When the (111) surface of AcPt2Pb2 (P4/nmm) is calculated with r2SCAN (remark: perhaps lowered by a distortion), the surface formation energy is 0.69 J/m2.
When the (10-10) surface of LiSnS2 (P-3m1) is calculated with r2SCAN+rVV10, the surface formation energy is 0.20 J/m2.
When a (0001)-oriented MgAl3C3 surface (P63/mmc, no. 194) (same orientation, cut at a different position) is calculated with r2SCAN, the surface formation energy is 1.54 J/m2.
When a (0001)-oriented LiPt surface (P-6m2, no. 187) (same orientation, cut at a different position) is calculated with r2SCAN, the surface formation energy is 1.51 J/m2.